Simulation summary

Crystal	System	Functional	Remark	Et − Ev (+5/+4), a-In₂O₃ [eV]
near-interface N_O plus F in an a-HfO₂/a-In₂O₃ stack	in the amorphous In₂O₃, 2.3 Å away from interface 1	HSE06	one site in one model; a metastable level; the glass itself may hold the carrier; includes a wider rearrangement of the stack; its depth differs with its charge; this method missed its lab check	0.55